Task: estimate the optB88-vdW//rev-vdW-DF2 result for the reaction HCOOH* → COOH* + H* on Ru(0001) precovered with 4.9 C2H5 per nm² (1.02 nm² cell) (remark: the same calculation in rev-vdW-DF2 missed its lab check on clean surfaces' barriers; the layer has a lower arrangement that the search missed; the search may have missed a lower arrangement of the layer; the barrier may be far too high, as the top wasn't joined to the reactant; any barrier to entering the layer is left out; no saddle, as the path falls straight to the products).
Answer: barrier along the proposed path, relative to the gas-phase reactant -0.39 eV

Q: What does RPBE//rev-vdW-DF2 give for the reaction AlI3* → AlI2* + I* on Al-terminated θ-CuAl2(001) precovered with 3.8 (Cp) per nm² (1.83 nm² surface supercell) (remark: the search may have missed a lower arrangement of the layer; no saddle, and the path may rise further)?
A: The barrier along the proposed path, relative to the gas-phase reactant is 2.05 eV.

Q: What does rev-vdW-DF2 give for dissociation of adsorbed H2O2 into 2 OH* on Mo(110) precovered with 2.3 EtCp nm⁻² (1.75 nm² surface supercell) (remark: this method missed its lab check on clean surfaces' barriers; any barrier to entering the layer is left out; no saddle, as the path falls straight to the products; the top lies below the separated reactants or products)?
A: The barrier along the proposed path, relative to the gas-phase reactant is -0.52 eV.

Task: estimate the RPBE//rev-vdW-DF2 result for the reaction Co(Me-amd)2* → Co(Me-amd)* + Me-amd* on Si-terminated CoSi2(111) precovered with 5.4 CH3 per nm² (1.49 nm² cell, Me-amd: N,N'-dimethylacetamidinate) (remark: the barrier may be far too high, as the path may not begin at the reactant's lowest pose; the surface itself rearranges; the barrier may be far too high, as the top wasn't joined to the reactant; no saddle, as the path falls straight to the products).
Answer: barrier along the proposed path, relative to the gas-phase reactant 0.97 eV

Task: estimate the rev-vdW-DF2 result for the dissociation of Al(C2H5)3* into Al(C2H5)2* and C2H5* on the Al/Co-terminated CoAl(110) surface precovered with 17.6 Co atoms per nm² (0.91 nm² surface supercell) (remark: this method missed its lab check on clean surfaces' barriers; the barrier may be far too high, as the path may not begin at the reactant's lowest pose; the barrier may be far too high, as the top wasn't joined to the reactant; the barrier may be too low, as DFT didn't follow the whole path; no saddle, as the path falls straight to the products).
Answer: barrier along the proposed path, relative to the gas-phase reactant -1.28 eV

Task: estimate the rev-vdW-DF2 result for the bond-breaking step O3* → O2* + O* on oxygen-precovered iridium (111), 5.8 O nm⁻² (1.03 nm² surface supercell) (remark: this method missed its lab check on clean surfaces' barriers; any barrier to entering the layer is left out; no saddle was found on the path).
Answer: barrier along the proposed path, relative to the gas-phase reactant -2.46 eV

Q: What does rev-vdW-DF2 give for the elementary step SiH3N(CH3)2* → SiH2N(CH3)2* + H* on the Si termination of NbSi2(10-12) at 5.2 nm⁻² I precoverage (1.53 nm² surface supercell) (remark: this method missed its lab check on clean surfaces' barriers; the surface itself rearranges; the layer rearranges into a higher form than its reference, and a lower one may exist; any barrier to entering the layer is left out; no saddle, as the path falls straight to the products)?
A: The barrier along the proposed path, relative to the gas-phase reactant is -0.53 eV.

Task: estimate the RPBE//rev-vdW-DF2 result for the reaction I2* → 2 I* on Al-terminated Ni2Al3(10-11) (remark: no saddle, as the path falls straight to the products; a reactant or product has no intact minimum).
Answer: barrier along the proposed path, relative to the gas-phase reactant -1.29 eV

Q: What does RPBE//rev-vdW-DF2 give for decomposition of IrCl(CO)3* to Ir(CO)3* + Cl* on Al/Ir-terminated IrAl(110) preloaded with 5.9 Cl/nm² (1.02 nm² surface supercell) (remark: the layer rearranges into a higher form than its reference, and a lower one may exist; the barrier may be far too high, as the top wasn't joined to the reactant; no saddle, as the path falls straight to the products)?
A: The barrier along the proposed path, relative to the gas-phase reactant is 0.59 eV.

Q: What does RPBE//rev-vdW-DF2 give for the reaction Al(C2H5)2(Cp)* → Al(C2H5)2* + (Cp)* on Al-terminated NiAl(100) (remark: no saddle was found on the path)?
A: The barrier along the proposed path, relative to the gas-phase reactant is -1.07 eV.

Task: estimate the r2SCAN+rVV10//rev-vdW-DF2 result for the dissociation of Al(CH3)2Cl* into Al(CH3)Cl* and CH3* on the Al/Rh-terminated RhAl(110) surface precovered with 15.8 Rh atoms per nm² (1.01 nm² surface supercell) (remark: the same calculation in rev-vdW-DF2 missed its lab check on clean surfaces' barriers; no saddle, as the path falls straight to the products; the top lies below the separated reactants or products).
Answer: barrier along the proposed path, relative to the gas-phase reactant -2.87 eV

Task: estimate the RPBE//rev-vdW-DF2 result for SiH2I2* → SiH2I* + I* on Ni/Si-terminated NiSi(111) with 1.9 acac per nm² (1.54 nm² cell, acac: acetylacetonate) (remark: any barrier to entering the layer is left out; no saddle was found on the path).
Answer: barrier along the proposed path, relative to the gas-phase reactant 0.74 eV

Task: estimate the optB88-vdW//rev-vdW-DF2 result for Si3H8(a) → SiH3SiH2(a) + SiH3(a) on Si-terminated NiSi2(111) with 5.2 adsorbed CH2CHCH2 per nm² (1.15 nm² surface supercell) (remark: the same calculation in rev-vdW-DF2 missed its lab check on clean surfaces' barriers; the layer has a lower arrangement that the search missed; the surface itself rearranges; the search may have missed a lower arrangement of the layer; no saddle, and the path may rise further).
Answer: barrier along the proposed path, relative to the gas-phase reactant 2.29 eV